## orthorhombic indium oxychloride (space group Pmmn)
r²SCAN+D3(BJ) results
softest optical mode frequency at q = 0 (negative if unstable): 82.98 1/cm
isotropic average of the lattice thermal conductivity tensor at room temperature: 7.095 W m-1 K-1
average lattice thermal conductivity of the isotopically pure crystal at room temperature: 7.187 W m-1 K-1